DFT results

According to r2SCAN + spin-orbit coupling, ZnPtCoTi in F-43m, no. 216 has a magnetic anisotropy energy of -0.57 meV per magnetic atom.
According to r2SCAN + spin-orbit coupling, IrMnGe in P-62m, no. 189 has a magnetic anisotropy energy of -1.0 meV per magnetic atom.